Simulation summary

HfZrSeS5 (space group #6) by rev-vdW-DF2 → hole effective mass (harmonic mean over directions) 0.620 m0